Calculated properties

(010)-oriented 180° domain boundary in polar orthorhombic Hf0.5Zr0.5O2, space group Pca2_1, with the tetragonal pattern kept and the polar layers shifted by half a cell, cations ordered in planes that alternate along c, at +2% biaxial strain across the polar axis / HSE06 on r²SCAN+rVV10 geometries (remark: not checked against measurements; no true barrier, as the top lies below an end in this method) / barrier for the whole wall to move one step (with oxygen staying in its cation tetrahedron): -15.5 mJ/m²